Task: estimate the vdW-DF3-opt1 result for the (001) surface plane of Sr2Ag (space group Pnma, No. 62) (11.1 Å thick).
Answer: average DOS within approximately ±0.2 eV of the Fermi level 0.642 states/eV per atom

Task: estimate the r²SCAN result for the (010) surface of CdZn2Se3 (space group Cc) (12.3 Å film).
Answer: electron affinity 3.96 eV